Relaxed structures from a DFT study of interstitial Ag at the Frank partial of interstitial type in Si (Fd-3m)

They can include metastable forms and reference structures, such as a clean host or a free molecule. Learned potentials proposed many of the starting structures, and made any amorphous part.

The defect in the dipole's cell (AgSi624, charge -1), relaxed in r2SCAN:
625
Lattice="20.0514 -20.3168 -0.0005 20.2121 20.3168 -0.0013 0 0 15.3992" pbc="T T T"
Si 25.36 -12.402 0.013
Si 25.376 -10.06 0.041
Si 18.652 -9.761 0.02
Si 14.135 -9.14 0.015
Si 20.898 -9.021 0.031
Si 14.143 -6.755 0.046
Si 30.108 4.315 0.03
Si 25.583 6.783 0.041
Si 18.805 9.016 0.029
Si 25.592 9.178 0.005
Si 21.053 9.767 0.013
Si 14.326 10.049 0.045
Si 14.336 12.393 0.011
Si 27.66 -9.532 0.078
Si 27.655 -7.151 0.079
Si 20.921 -6.674 0.061
Si 29.923 -6.587 0.09
Si 23.195 -5.997 0.066
Si 16.378 -5.891 0.062
Si 29.934 -4.195 0.098
Si 23.244 -3.63 0.093
Si 16.391 -3.514 0.105
Si 25.514 -2.917 0.091
Si 11.801 -2.809 0.118
Si 18.67 -2.739 0.105
Si 25.569 -0.527 0.095
Si 21 0.368 0.149
Si 21.062 2.741 0.101
Si 23.348 3.519 0.089
Si 16.462 3.599 0.121
Si 23.349 5.902 0.054
Si 16.505 5.974 0.083
Si 9.782 6.553 0.117
Si 18.785 6.665 0.064
Si 12.048 7.131 0.101
Si 12.044 9.51 0.08
Si 18.721 -0.367 0.167
Si 14.173 2.889 0.152
Si 28.115 2.982 0.168
Si 9.761 4.158 0.167
Si 14.176 0.469 0.264
Si 11.915 -0.296 0.42
Si 29.37 0.955 0.887
Si 8.295 -1.337 1.477
Si 6.007 -1.136 1.606
Si 33.605 1.168 1.615
Si 33.656 -1.093 1.692
Si 5.945 1.125 1.663
Si 22.076 18.349 1.746
Si 19.733 -19.147 1.777
Si 6.384 -4.762 1.848
Si 8.502 -3.63 1.846
Si 35.781 -1.926 1.751
Si 3.833 1.952 1.753
Si 37.798 1.98 1.773
Si 22.125 16.007 1.842
Si 19.928 19.158 1.77
Si 24.119 -16.066 1.876
Si 17.564 -15.993 1.864
Si 19.759 -15.203 1.871
Si 26.446 -13.259 1.937
Si 13.123 -13.122 1.908
Si 19.761 -12.871 1.908
Si 15.3 -12.187 1.914
Si 21.996 -12.145 1.92
Si 15.294 -9.839 1.94
Si 10.817 -9.554 1.911
Si 10.86 -7.179 1.899
Si 33.319 -4.736 1.897
Si 35.61 -4.235 1.87
Si 31.379 1.615 1.931
Si 6.364 4.734 1.898
Si 33.397 4.89 1.911
Si 28.854 7.247 1.924
Si 22.204 9.026 1.94
Si 28.892 9.619 1.914
Si 24.431 9.889 1.925
Si 17.705 12.152 1.914
Si 24.434 12.247 1.89
Si 19.939 12.882 1.897
Si 26.615 13.23 1.875
Si 13.251 13.254 1.935
Si 19.93 15.215 1.859
Si 28.745 -10.449 2.007
Si 22.02 -9.809 1.953
Si 24.297 -9.181 1.968
Si 17.52 -9.001 1.95
Si 31.002 -7.511 2.004
Si 24.323 -6.815 1.99
Si 17.533 -6.642 1.983
Si 26.607 -6.187 2.004
Si 12.982 -6.022 1.975
Si 19.795 -5.876 1.99
Si 26.645 -3.769 2.016
Si 12.971 -3.588 2.033
Si 19.832 -3.512 2.022
Si 22.124 -2.789 2.02
Si 15.233 -2.736 2.038
Si 24.5 0.328 2.038
Si 24.524 2.731 2.003
Si 17.61 2.794 2.045
Si 19.903 3.524 2.021
Si 26.78 3.623 2.032
Si 31.271 3.893 2.019
Si 19.93 5.888 1.989
Si 26.74 6.059 1.976
Si 13.116 6.198 2.029
Si 22.194 6.663 1.973
Si 15.396 6.82 2.005
Si 8.699 7.489 2.026
Si 15.415 9.183 1.971
Si 17.69 9.816 1.951
Si 10.961 10.429 2.007
Si 28.935 -3.121 2.061
Si 22.196 -0.409 2.056
Si 17.574 0.418 2.095
Si 10.796 3.151 2.126
Si 13.077 3.792 2.067
Si 15.308 -0.342 2.159
Si 10.873 0.716 2.421
Si 29.039 -0.684 2.548
Si 8.821 -0.067 3.339
Si 5.028 -1.925 3.553
Si 30.982 0.089 3.644
Si 7.145 1.594 3.583
Si 34.608 1.943 3.578
Si 20.745 -18.345 3.705
Si 32.614 -1.581 3.691
Si 2.872 -1.16 3.66
Si 36.805 -1.14 3.681
Si 2.832 1.153 3.68
Si 36.769 1.176 3.681
Si 18.898 18.358 3.691
Si 20.834 -16.003 3.791
Si 23.051 -15.266 3.804
Si 16.492 -15.222 3.807
Si 23.085 -12.953 3.842
Si 16.445 -12.898 3.834
Si 18.656 -12.095 3.839
Si 11.961 -10.204 3.842
Si 9.709 -6.529 3.813
Si 5.178 -4.213 3.763
Si 9.726 -4.142 3.794
Si 32.252 -3.865 3.826
Si 7.448 3.877 3.819
Si 34.542 4.238 3.817
Si 32.133 7.756 3.835
Si 27.743 10.269 3.838
Si 21.053 12.109 3.824
Si 27.784 12.629 3.808
Si 23.265 12.921 3.81
Si 16.614 12.96 3.834
Si 23.223 15.242 3.771
Si 16.635 15.276 3.795
Si 18.851 16.013 3.779
Si 25.364 -12.396 3.862
Si 25.381 -10.052 3.891
Si 18.661 -9.753 3.871
Si 27.665 -9.521 3.926
Si 14.125 -9.147 3.868
Si 20.909 -9.007 3.881
Si 27.662 -7.137 3.928
Si 14.14 -6.759 3.898
Si 20.935 -6.656 3.91
Si 29.927 -6.556 3.937
Si 23.215 -5.968 3.919
Si 16.376 -5.893 3.911
Si 23.263 -3.59 3.946
Si 18.671 -2.738 3.95
Si 21.063 2.743 3.943
Si 23.35 3.518 3.925
Si 29.953 4.273 3.899
Si 23.347 5.904 3.899
Si 16.506 5.973 3.931
Si 29.977 6.637 3.872
Si 18.785 6.664 3.91
Si 25.576 6.797 3.892
Si 18.806 9.016 3.877
Si 25.587 9.189 3.857
Si 12.045 9.511 3.928
Si 21.054 9.767 3.861
Si 14.328 10.049 3.894
Si 14.337 12.393 3.859
Si 29.936 -4.152 3.968
Si 16.391 -3.514 3.954
Si 25.554 -2.879 3.96
Si 11.8 -2.808 3.968
Si 25.563 -0.454 4.043
Si 18.728 -0.366 3.999
Si 21.011 0.369 3.967
Si 14.174 2.887 3.998
Si 27.922 2.861 3.983
Si 16.463 3.598 3.967
Si 9.761 4.158 4.016
Si 9.783 6.553 3.965
Si 12.049 7.131 3.95
Si 14.176 0.468 4.111
Si 11.914 -0.296 4.269
Si 27.825 0.336 4.263
Si 8.291 -1.336 5.327
Si 6.003 -1.136 5.457
Si 5.944 1.124 5.514
Si 33.703 1.161 5.536
Si 19.72 -19.148 5.623
Si 35.877 -1.949 5.642
Si 33.784 -1.101 5.614
Si 31.42 1.365 5.564
Si 3.833 1.952 5.604
Si 37.781 1.979 5.622
Si 22.072 18.349 5.591
Si 19.921 19.156 5.614
Si 24.12 -16.066 5.725
Si 17.576 -15.995 5.722
Si 19.767 -15.205 5.725
Si 13.092 -13.192 5.75
Si 6.382 -4.759 5.699
Si 33.33 -4.737 5.747
Si 35.625 -4.248 5.725
Si 8.501 -3.629 5.696
Si 6.364 4.734 5.746
Si 33.322 4.799 5.738
Si 24.431 12.251 5.741
Si 19.941 12.881 5.745
Si 26.612 13.233 5.728
Si 19.932 15.214 5.707
Si 22.125 16.007 5.691
Si 26.447 -13.258 5.785
Si 19.763 -12.873 5.759
Si 15.274 -12.222 5.76
Si 21.997 -12.146 5.77
Si 15.281 -9.865 5.787
Si 22.019 -9.811 5.803
Si 10.813 -9.55 5.764
Si 24.294 -9.185 5.817
Si 17.509 -9.014 5.798
Si 31.005 -7.501 5.848
Si 10.859 -7.177 5.75
Si 24.316 -6.821 5.842
Si 17.526 -6.654 5.831
Si 12.982 -6.02 5.825
Si 19.788 -5.882 5.838
Si 31.199 3.679 5.761
Si 19.928 5.888 5.837
Si 26.726 6.066 5.827
Si 22.191 6.662 5.821
Si 28.831 7.264 5.795
Si 22.202 9.027 5.789
Si 15.418 9.181 5.819
Si 28.886 9.632 5.774
Si 17.692 9.815 5.799
Si 24.426 9.894 5.777
Si 17.708 12.152 5.761
Si 13.257 13.253 5.784
Si 28.746 -10.449 5.854
Si 26.596 -6.203 5.857
Si 26.631 -3.793 5.882
Si 12.971 -3.587 5.882
Si 19.82 -3.519 5.87
Si 28.908 -3.146 5.935
Si 22.108 -2.791 5.872
Si 15.233 -2.734 5.886
Si 22.122 -0.413 5.906
Si 24.383 0.347 5.93
Si 17.579 0.418 5.934
Si 24.48 2.746 5.872
Si 17.61 2.794 5.892
Si 19.902 3.523 5.867
Si 26.734 3.627 5.886
Si 13.079 3.788 5.914
Si 13.119 6.191 5.874
Si 15.398 6.818 5.853
Si 8.7 7.489 5.874
Si 10.962 10.434 5.85
Si 15.311 -0.341 6.004
Si 10.797 3.15 5.975
Si 28.819 -0.699 6.247
Si 10.873 0.715 6.269
Si 8.822 -0.067 7.188
Si 5.019 -1.923 7.404
Si 30.814 0.055 7.36
Si 7.146 1.593 7.432
Si 32.525 -1.583 7.494
Si 2.86 -1.161 7.512
Si 2.826 1.152 7.527
Si 34.643 1.945 7.492
Si 20.738 -18.348 7.554
Si 20.837 -16.006 7.644
Si 16.475 -15.224 7.647
Si 5.177 -4.211 7.615
Si 9.726 -4.14 7.644
Si 36.863 -1.143 7.563
Si 36.797 1.171 7.555
Si 23.222 15.242 7.623
Si 18.859 16.008 7.632
Si 18.941 18.351 7.56
Si 23.053 -15.27 7.655
Si 23.083 -12.956 7.691
Si 16.439 -12.902 7.68
Si 25.362 -12.401 7.711
Si 18.65 -12.099 7.686
Si 11.96 -10.222 7.685
Si 25.377 -10.059 7.74
Si 18.654 -9.759 7.719
Si 14.121 -9.158 7.714
Si 20.902 -9.014 7.73
Si 14.138 -6.767 7.745
Si 9.707 -6.527 7.663
Si 32.25 -3.878 7.67
Si 7.447 3.876 7.667
Si 29.971 4.175 7.699
Si 34.52 4.239 7.652
Si 29.993 6.567 7.69
Si 25.564 6.799 7.744
Si 32.127 7.732 7.674
Si 18.806 9.015 7.728
Si 25.583 9.191 7.708
Si 21.054 9.765 7.713
Si 14.331 10.044 7.741
Si 27.736 10.275 7.693
Si 21.052 12.108 7.675
Si 14.345 12.387 7.706
Si 27.782 12.634 7.662
Si 23.263 12.92 7.664
Si 16.621 12.952 7.686
Si 16.643 15.267 7.651
Si 27.663 -9.533 7.774
Si 27.657 -7.153 7.777
Si 20.925 -6.664 7.76
Si 29.922 -6.575 7.784
Si 23.202 -5.979 7.769
Si 16.373 -5.898 7.76
Si 29.935 -4.175 7.824
Si 23.241 -3.603 7.797
Si 16.386 -3.519 7.803
Si 25.523 -2.896 7.812
Si 11.8 -2.808 7.817
Si 18.663 -2.741 7.8
Si 20.977 0.372 7.83
Si 21.044 2.746 7.8
Si 27.89 2.82 7.809
Si 14.176 2.888 7.849
Si 23.323 3.528 7.792
Si 16.466 3.597 7.818
Si 23.336 5.91 7.754
Si 16.507 5.973 7.781
Si 9.783 6.55 7.813
Si 18.787 6.663 7.762
Si 12.051 7.12 7.792
Si 12.05 9.496 7.763
Si 25.466 -0.47 7.883
Si 18.706 -0.369 7.853
Si 9.761 4.156 7.865
Si 27.696 0.294 8.028
Si 14.176 0.469 7.958
Si 11.915 -0.296 8.116
Si 8.292 -1.335 9.176
Si 6.003 -1.136 9.305
Si 33.726 -1.109 9.418
Si 5.944 1.125 9.363
Si 33.603 1.156 9.378
Si 31.297 1.319 9.354
Si 19.733 -19.15 9.484
Si 8.501 -3.628 9.546
Si 35.833 -1.944 9.471
Si 3.831 1.95 9.451
Si 37.798 1.976 9.488
Si 22.127 16.007 9.544
Si 22.079 18.348 9.457
Si 19.931 19.156 9.488
Si 24.119 -16.069 9.577
Si 17.565 -15.997 9.565
Si 19.759 -15.208 9.571
Si 26.444 -13.264 9.634
Si 13.089 -13.197 9.593
Si 19.757 -12.878 9.606
Si 15.27 -12.224 9.606
Si 21.99 -12.154 9.618
Si 15.279 -9.868 9.635
Si 10.812 -9.563 9.606
Si 17.506 -9.018 9.647
Si 10.858 -7.186 9.595
Si 6.381 -4.757 9.551
Si 33.331 -4.747 9.592
Si 35.622 -4.249 9.571
Si 31.207 3.643 9.591
Si 6.364 4.73 9.596
Si 33.31 4.795 9.578
Si 28.845 7.222 9.618
Si 22.202 9.026 9.644
Si 28.89 9.601 9.608
Si 24.428 9.888 9.633
Si 17.708 12.149 9.616
Si 24.432 12.247 9.595
Si 19.941 12.88 9.599
Si 13.259 13.242 9.627
Si 26.61 13.236 9.58
Si 19.934 15.212 9.561
Si 28.744 -10.461 9.702
Si 22.01 -9.82 9.651
Si 24.284 -9.199 9.666
Si 31.018 -7.56 9.666
Si 24.302 -6.839 9.69
Si 17.521 -6.657 9.68
Si 26.581 -6.23 9.701
Si 12.98 -6.026 9.673
Si 19.782 -5.887 9.688
Si 26.611 -3.827 9.723
Si 12.969 -3.591 9.731
Si 19.811 -3.524 9.721
Si 22.095 -2.797 9.725
Si 15.23 -2.737 9.736
Si 24.472 2.74 9.723
Si 17.608 2.794 9.748
Si 19.9 3.525 9.729
Si 26.73 3.618 9.718
Si 19.928 5.889 9.693
Si 26.723 6.052 9.667
Si 13.117 6.196 9.726
Si 22.192 6.662 9.681
Si 15.398 6.816 9.703
Si 8.697 7.481 9.723
Si 15.418 9.179 9.669
Si 17.692 9.812 9.651
Si 10.967 10.395 9.684
Si 28.881 -3.191 9.774
Si 22.091 -0.419 9.763
Si 24.342 0.339 9.785
Si 17.564 0.418 9.788
Si 10.797 3.15 9.825
Si 13.078 3.791 9.765
Si 28.766 -0.726 9.948
Si 15.301 -0.342 9.855
Si 10.876 0.715 10.119
Si 8.823 -0.067 11.037
Si 30.739 -0.052 11.19
Si 5.031 -1.923 11.257
Si 32.523 -1.601 11.323
Si 7.147 1.594 11.281
Si 34.602 1.936 11.318
Si 20.749 -18.347 11.408
Si 2.877 -1.159 11.367
Si 36.803 -1.146 11.412
Si 2.836 1.153 11.381
Si 36.764 1.17 11.394
Si 18.897 18.355 11.412
Si 20.83 -16.006 11.492
Si 23.047 -15.273 11.504
Si 16.471 -15.227 11.492
Si 23.077 -12.961 11.541
Si 16.435 -12.905 11.525
Si 18.647 -12.102 11.534
Si 11.961 -10.219 11.531
Si 9.709 -6.531 11.51
Si 5.177 -4.211 11.467
Si 9.727 -4.143 11.492
Si 32.24 -3.899 11.507
Si 7.448 3.876 11.518
Si 29.995 4.172 11.537
Si 34.516 4.235 11.49
Si 30.003 6.566 11.53
Si 32.132 7.736 11.518
Si 27.745 10.259 11.531
Si 21.053 12.108 11.528
Si 27.786 12.623 11.505
Si 23.264 12.921 11.515
Si 16.615 12.955 11.537
Si 23.223 15.242 11.475
Si 16.64 15.271 11.499
Si 18.854 16.01 11.481
Si 25.357 -12.411 11.56
Si 25.369 -10.072 11.588
Si 18.651 -9.762 11.568
Si 27.652 -9.55 11.623
Si 14.122 -9.157 11.562
Si 20.898 -9.02 11.579
Si 27.651 -7.177 11.62
Si 14.137 -6.767 11.594
Si 20.92 -6.67 11.609
Si 29.937 -6.677 11.589
Si 23.197 -5.989 11.618
Si 16.371 -5.899 11.61
Si 29.939 -4.326 11.594
Si 23.234 -3.613 11.646
Si 27.915 2.821 11.63
Si 23.347 5.9 11.61
Si 16.505 5.974 11.634
Si 18.784 6.664 11.615
Si 25.583 6.778 11.603
Si 12.049 7.127 11.648
Si 18.804 9.016 11.581
Si 25.591 9.175 11.561
Si 12.046 9.505 11.624
Si 21.053 9.767 11.565
Si 14.329 10.042 11.591
Si 14.34 12.385 11.555
Si 16.383 -3.52 11.654
Si 25.517 -2.914 11.651
Si 11.801 -2.809 11.667
Si 18.66 -2.743 11.652
Si 25.433 -0.489 11.722
Si 18.692 -0.37 11.703
Si 20.955 0.37 11.684
Si 21.056 2.742 11.658
Si 14.174 2.889 11.701
Si 23.349 3.517 11.662
Si 16.462 3.598 11.671
Si 9.762 4.156 11.716
Si 9.782 6.551 11.665
Si 27.671 0.28 11.778
Si 14.178 0.469 11.813
Si 11.916 -0.295 11.969
Si 29.321 -1.154 12.944
Si 8.298 -1.336 13.027
Si 31.332 1.365 13.117
Si 6.011 -1.135 13.158
Si 5.949 1.125 13.215
Si 33.618 1.155 13.23
Si 19.725 -19.148 13.326
Si 35.784 -1.939 13.339
Si 33.661 -1.11 13.288
Si 3.838 1.952 13.304
Si 37.786 1.977 13.322
Si 22.074 18.349 13.298
Si 19.925 19.157 13.324
Si 24.119 -16.066 13.426
Si 17.559 -15.996 13.413
Si 19.754 -15.209 13.421
Si 13.096 -13.183 13.44
Si 10.858 -7.182 13.444
Si 6.384 -4.762 13.399
Si 33.328 -4.755 13.429
Si 35.616 -4.248 13.419
Si 8.503 -3.63 13.395
Si 6.364 4.732 13.447
Si 33.325 4.81 13.42
Si 24.434 12.246 13.442
Si 19.939 12.882 13.448
Si 26.615 13.229 13.425
Si 19.93 15.214 13.411
Si 22.124 16.008 13.393
Si 26.445 -13.261 13.486
Si 19.753 -12.879 13.456
Si 15.277 -12.219 13.454
Si 21.987 -12.158 13.468
Si 15.281 -9.863 13.484
Si 22.006 -9.825 13.501
Si 10.815 -9.558 13.454
Si 24.28 -9.21 13.515
Si 17.508 -9.016 13.497
Si 31.004 -7.527 13.548
Si 24.297 -6.854 13.538
Si 17.522 -6.656 13.53
Si 26.574 -6.246 13.547
Si 12.982 -6.024 13.523
Si 19.782 -5.889 13.539
Si 28.9 -3.401 13.506
Si 31.223 3.677 13.458
Si 19.929 5.887 13.542
Si 26.752 6.026 13.531
Si 22.193 6.663 13.528
Si 28.861 7.225 13.464
Si 22.204 9.026 13.492
Si 15.415 9.183 13.522
Si 28.894 9.604 13.455
Si 17.689 9.816 13.502
Si 24.431 9.888 13.478
Si 17.705 12.152 13.466
Si 13.253 13.238 13.478
Si 28.742 -10.455 13.556
Si 26.593 -3.855 13.566
Si 12.97 -3.589 13.582
Si 19.813 -3.527 13.571
Si 22.097 -2.802 13.577
Si 15.232 -2.736 13.588
Si 22.082 -0.423 13.601
Si 17.576 0.418 13.65
Si 24.515 2.704 13.589
Si 17.608 2.794 13.598
Si 19.9 3.523 13.578
Si 26.811 3.566 13.593
Si 13.078 3.792 13.617
Si 13.116 6.197 13.579
Si 15.396 6.82 13.555
Si 8.698 7.485 13.575
Si 10.961 10.419 13.554
Si 15.308 -0.341 13.712
Si 24.331 0.3 13.654
Si 10.797 3.152 13.676
Si 10.876 0.716 13.97
Ag 27.687 0.179 14.488
Si 30.565 -0.196 14.659
Si 8.825 -0.067 14.889
Si 5.027 -1.925 15.103
Si 7.149 1.594 15.133
Si 34.631 1.96 15.141
Si 32.416 -1.6 15.192
Si 2.871 -1.16 15.211
Si 36.822 -1.14 15.243
Si 2.832 1.153 15.228
Si 36.783 1.175 15.243
Si 20.744 -18.346 15.252
Si 20.831 -16.004 15.34
Si 16.47 -15.221 15.345
Si 5.178 -4.213 15.313
Si 9.728 -4.144 15.343
Si 34.511 4.252 15.346
Si 23.223 15.242 15.322
Si 18.85 16.012 15.331
Si 18.909 18.356 15.252
Si 23.049 -15.268 15.354
Si 23.081 -12.956 15.391
Si 16.437 -12.898 15.378
Si 18.649 -12.1 15.386
Si 11.974 -10.187 15.384
Si 9.71 -6.532 15.361
Si 32.246 -3.907 15.351
Si 7.448 3.878 15.369
Si 30.044 6.659 15.392
Si 32.169 7.782 15.374
Si 27.747 10.259 15.381
Si 21.052 12.109 15.376
Si 27.788 12.623 15.354
Si 23.264 12.921 15.361
Si 16.613 12.959 15.387
Si 16.633 15.275 15.35
